First-principles data

| Crystal | Space group | Theory | Calculated electronic band gap [eV] |
|---|---|---|---|
| AuTeBr7 | P1 | hybrid DFT (HSE06) | 1.80 |